Computed values

Within transition-state theory on rev-vdW-DF2//r²SCAN+rVV10, the reaction H2O(g) → OH* + H* (dissociative adsorption; OH goes to the Ge adatom and H to the Ge rest atom) at an adatom and the nearest rest atom (bare Ge and bare Ge) on clean Ge(111)-(2×2) with adatoms (periodic surface cell, 1.66 nm²) (remark: r2SCAN+rVV10 missed its lab check on barriers) is found to have a log10 r (r in s⁻¹ per free site), from the gas phase at 1 Torr and 300 °C of -0.9, a log10 r (r in s⁻¹ per free site), from the gas phase at 1 Torr and 400 °C of -0.4, a log10 r (r in s⁻¹ per free site), from the gas phase at 1 Torr and 500 °C of 0.0, a log10 k (s⁻¹) for barrier crossing from the adsorbed state, 300 °C of 6.4 and a log10 k (s⁻¹) for barrier crossing from the adsorbed state, 400 °C of 7.1.
Within transition-state theory on HSE06-D3(BJ)//r²SCAN+rVV10, the etch step SF4(g) → F (on 1 W) + SF3 (on 1 O) (SF4 breaking its S-F bond) on clean m-WO₃(001) (1.08 nm^2 surface supercell) (remark: not checked against measurements; a higher saddle may lie on the way) is found to have a log10 r (r in s⁻¹ per free site) from the gas phase at 1 Torr, 25 °C of -16.3, a log10 r (r in s⁻¹ per free site) from the gas phase at 1 Torr, 250 °C of -9.2, a log10 r (r in s⁻¹ per free site) from the gas phase at 1 Torr, 600 °C of -5.3, a log10 k (k in s⁻¹) at 25 °C, starting from the adsorbed state of -14.6, a log10 k (k in s⁻¹) at 250 °C, starting from the adsorbed state of -3.1 and a log10 k (k in s⁻¹) at 600 °C, starting from the adsorbed state of 3.0.